DFT results

PBEsol+D3(BJ) predicts that the (110) surface of Li3SbO4 [P2/c] (7.6 Å film) has an electron affinity of 2.90 eV.
DFT-LDA gives 2H-Si(101̄1) (4.4 Å slab, dangling bonds saturated with H) an electron affinity of 3.56 eV.
r²SCAN+rVV10 gives a two-dimensional (2D) nanosheet of orthorhombic P₂Si [#62] (3 ML) an electron affinity of 4.26 eV.
HSE06 hybrid DFT gives a neutral S vacancy (Vac_S) (next to 1 Nb and 2 V) in a sheet of MoNbS₆V (27-site supercell) (remark: doubtful: the k-points may have missed a band edge, or a crossing of bands) an electron affinity of 5.78 eV.
optPBE-vdW gives ordered In₀.₅Al₀.₅As₀.₂₅Sb₀.₇₅(010) [#1] (film thickness 4.4 Å) an electron affinity of 3.85 eV.
MS-PBEl gives As₂Cs₂In₂O(010) [#12] (film thickness 10.8 Å) an electron affinity of 2.59 eV.
HSE06 hybrid DFT predicts that Br₆K₂V(111) [#225] (film thickness 11.7 Å) (remark: doubtful) has an electron affinity of 5.19 eV.
GGA-PBEsol gives Fr₄HfTe₄(110) [#121] (film thickness 5.5 Å) an electron affinity of 1.99 eV.
r2SCAN meta-GGA predicts that a two-dimensional (2D) nanosheet of Br₂SeSr₂ has an electron affinity of 3.03 eV.
GGA-PBEsol predicts that CsKS(100) [#129] (film thickness 7.6 Å) has an electron affinity of 1.31 eV.
vdW-DF-cx gives Sc₂Te₃(010) [#71] (film thickness 17.3 Å) an electron affinity of 4.44 eV.
r2SCAN meta-GGA gives ordered Cd₀.₈Hg₀.₂S₀.₈Te₀.₂(100) [#44] (film thickness 4.2 Å) an electron affinity of 3.96 eV.